Simulation summary

With GAM, we obtain for Cs₂KRbSeS [I2₁2₁2₁] an energy relative to the composition-weighted average of Cs₂KRbS₂ and Cs₂KRbSe₂ in their P4̄m2 forms of 2.887 meV/atom.